| formula | system | theory | remark | mean effective coordination number of Mg | mean bond length of Mg [Å] | mean Bader charge of Mg [e] | shortest distance from Mg to H [Å] | mean change in the bond vectors far from the dopants [Å] |
|---|---|---|---|---|---|---|---|---|
| free-standing β-Ga₂O₃ (100) slab (C2/m phase) with 6 cation layers | indexed on a 12.2 × 3.0 × 5.8 Å cell, 2×1 cell, bare, doped with 1 Mg for Ga and 1 interstitial H per 35 Å² cell, dopants in the middle layers | r2SCAN+rVV10 | not checked against measurements | 5.8 | 2.063 | 1.69 | 2.86 | 0.01 |